First-principles data

| Crystal | Space group | Theory | Formation enthalpy [eV/atom] | measured |
|---|---|---|---|---|
| CuSO4 | Pban | r2SCAN+rVV10 | -1.18 | CuSO4 (chalcocyanite, Pnma): formation enthalpy -184.36 kcal/mol |
| NiMn2N2 | I4/mmm | r²SCAN | -0.47 | - |
| LaPdZn2Al | Imm2 | r²SCAN | -0.58 | - |
| Ba3CaMg | Cmcm | r²SCAN | 0.04 | - |
| YPdPtAl | P-6m2 | r²SCAN | -1.13 | - |
| C17H14S | P-1 | r2SCAN+rVV10 | 0.00 | - |
| Hf5Sn2 | Cmcm | r²SCAN | -0.29 | - |
| Fe3Co2Ni3 | Immm | r²SCAN | -0.06 | - |
| Ca2Co2Si2C | C2/m | r²SCAN | -0.41 | - |
| CaLa2HfO6 | R3 | r²SCAN | -3.66 | - |
| Y2AlSn | Amm2 | r²SCAN | -0.71 | - |
| HgCd2 | I4/mmm | r²SCAN | 0.00 | - |